crystal & space group & case & theory & cell volume per atom [A^3/atom] \\
\hline
ZrTiGe$_{2}$O$_{8}$ & Immm & at p = 5 GPa & DFT-PBEsol & 10.3 \\
MnIn$_{12}$ & Im$\bar{3}$ & - & SevenNet-l3i5 (machine-learned potential) & 25.6 \\